- wurtzite BP: PBEsol on HSE06 bands with spin–orbit coupling hole mobility at 300 K (along c) 1647 cm²/(V s) [experiment: BP (F-43m): hole mobility 500 cm²/(V s) (300 K, drift mobility, purest material)]